Task: estimate the RPBE ΔSCF on r2SCAN+rVV10 geometries result for a surface Pt atom (bonded to 9 Pt, and to Ru of the adsorbate; 0.2 Å above the adsorbate-free surface's top heavy atom) beside the adsorbed product of the step RuCp2 → C10H9Ru* + H* (RuCp2 dissociates at a C-H bond of a ring) on bare (111)-oriented platinum surface (adsorbate coverage of 0.94 per nm²) (remark: its lab check passed, but had no case like this; the program warned about the relaxation's electronic state; the product may have lower forms).
Answer: EB(Pt 4f7/2) (EF = 0, calibrated to one experimental line) 70.82 eV and Pt 4f7/2 BE shift from the substrate signal -0.24 eV